First-principles data

BaMgTi2O6 (Amm2, No. 38)
functional: PBE
density: 4.505 g/cm3
mean nearest-neighbour distance: 1.954 Å
cell parameter a: 7.628 Å
lattice parameter b: 5.622 Å
c lattice constant: 6.075 Å
average distance from the Mg site to its 5 nearest neighbors: 2.189 Å

As2Te3, sheet, +4.8% biaxial strain in its plane
functional: WC
remark: doubtful: the gap is so narrow that the bands may be inverted
harmonic mean of the directional hole effective masses: 0.686 m_e

anatase TiO2 (I41/amd), +3% biaxial strain in the (001) plane, other dimensions held
functional: rigid-ion Morse (force field)
strain-induced change in total energy: 28.15 meV/atom
average in-plane stress (tensile positive): 12.00 GPa

Pb4SSeTe2 (Pmm2, No. 25)
functional: PBEsol
atomic volume: 30.1 Å³/atom

Ga3AlO6 (R3), +3% biaxial strain in the (0001) plane, other dimensions held
functional: PBE
harmonic mean of the directional hole effective masses: 1.748 m_e
strain-induced change in total energy: 26.21 meV/atom
average in-plane stress (tensile positive): 13.86 GPa

Ba2PdWO6 (Fm-3m, No. 225)
functional: MACE-MPA-0 (machine-learned potential)
lowest zone-centre optic mode frequency (negative when imaginary): -83.44 cm-1

Na2LaYO4 (C2/m, No. 12), under uniaxial strain of -2% in the [100] direction
functional: r2SCAN
remark: doubtful
harmonic mean of the directional hole effective masses: 1.516 m_e

NaCo4Sb12 (Im-3, No. 204)
functional: PBEsol
near-Fermi-level density of states (DOS, window half-width ≈ 0.4 eV): 0.365 states/eV per atom

Mg3PdCu8 (P-4m2, No. 115)
functional: EAM (force field)
lowest zone-centre optic mode frequency (negative when imaginary): 71.76 cm-1

NbVW2 (Cm)
functional: SevenNet-l3i5 (machine-learned potential)
bulk elastic modulus: 248 GPa

Mg3BiPAs2 (P-6m2, No. 187), under an applied pressure of 2 GPa
functional: r2SCAN
remark: without LO-TO splitting
ω_max(Γ): 451 cm-1

RuNbO4 (Cmmm, No. 65), +0.8% (100) biaxial strain
functional: MACE-MPA-0 (machine-learned potential)
strain-induced change in total energy: 1.836 meV/atom
average in-plane stress (tensile positive): 3.139 GPa

Sc2GaAlS6 (R3, No. 146), uniaxial [0001] strain of +2%, laterally clamped
functional: PET-OMAD-S+D3(BJ) (machine-learned potential)
strain-induced change in total energy: 2.875 meV/atom
uniaxial tensile stress (negative in compression): 2.427 GPa

CTiO4 (I4_1/amd, No. 141)
functional: MACE-MPA-0 (machine-learned potential)
enthalpy of formation: -2.10 eV per atom

GeSiO4 (P2_1, No. 4), under an applied pressure of 6 GPa
functional: HSE06@PBE
calculated band gap E_g: 6.08 eV

ScAlP2 (P3m1, No. 156), under an applied pressure of 1 GPa
functional: LDA
atomic volume: 22.1 Å³/atom

SnSi3 (P3m1, No. 156)
functional: MACE-MPA-0 (machine-learned potential)
bulk elastic modulus: 70 GPa

SrCaSn2O6 (P4/mmm, No. 123)
functional: rigid-ion Morse (force field)
atomic volume: 13.2 Å³/atom

ZrSn3S8 (R-3m, No. 166), under uniaxial strain of -0.8% in the [0001] direction
functional: PBE
harmonic mean of the directional hole effective masses: 1.054 m_e
strain-induced change in total energy: 0.338 meV/atom
uniaxial tensile stress (negative in compression): -0.551 GPa

TlInP2 (R3m), -1% biaxial strain in the (11-20) plane
functional: MACE-MPA-0+D3(BJ) (machine-learned potential)
remark: without LO-TO splitting
ω_max(Γ): 324 cm-1

BiSb3Se3Te3 (R3m), +0.8% biaxial strain in the (001) plane
functional: PBE+D3(BJ)
strain-induced change in total energy: 0.898 meV/atom
average in-plane stress (tensile positive): 0.607 GPa

TiWAl2 (I4/mmm, No. 139)
functional: PBE
ρ_0λ within the basal plane: 15.75 10⁻¹⁶ Ω m²
product of resistivity and electron mean free path along the c direction: 8.819 10⁻¹⁶ Ω m²

BaSrHf2O6 (I-42m, No. 121)
functional: PBEsol
atomic volume: 13.9 Å³/atom

GeSb2Te4 (R-3m)
functional: PET-OMat-S (machine-learned potential)
atomic volume: 30.0 Å³/atom